formula & space group & system & theory & result \\
\hline
YHg2 & P6/mmm & - & GGA-PBE & bulk modulus 64 GPa \\
EuIBr & Pnma & - & r2SCAN+rVV10 & density 6.22 g/cm³; energy above competing phases -31 meV/atom; cohesive energy 3.90 eV/atom \\
(AsClF2)(AsCl2F) & P1, no. 1 & - & r²SCAN & volume 26.1 Å³/atom \\
K3AuHg2Pb2 & C2/m & - & r2SCAN+rVV10 & shear modulus 10 GPa; Young's modulus 25 GPa \\
magnesium technetium oxide Mg$_2$TcO$_4$ & Imm2 & - & r²SCAN & density 4.59 g/cm³; energy above competing phases -6 meV/atom; cohesive energy 5.43 eV/atom \\
cesium rubidium chloride CsRbCl$_2$ & Fm$\bar{3}$m & - & DD-r2SCANH with spin-orbit coupling & calculated band gap 8.56 eV \\
Sm7Ag33In8 & F-43m & - & r²SCAN & density 9.45 g/cm³; energy above competing phases 30 meV/atom; states at Fermi level 0.31 per eV per atom \\
SbBr3Cl2 & P63/mmc & - & HSE06 & calculated band gap 2.08 eV \\
rubidium beryllium chloride RbBeCl$_3$ & P3$_1$ & - & r2SCAN+rVV10 & volume 24.7 Å³/atom \\
tungsten molybdenum carbide W$_4$MoC$_5$ & P$\bar{6}$m2 & compare: mixture & LDA against the same mixture & energy in LDA above the mixture of its competing phases 1 meV per atom \\
Mg(HSO$_4$)$_2$·H$_2$O & C2/c & - & r2SCAN+rVV10 & formation energy -1.56 eV/atom \\
sodium lithium antimonide Na$_2$LiSb & F$\bar{4}$3m & - & r2SCAN+rVV10 & volume 22.7 Å³/atom \\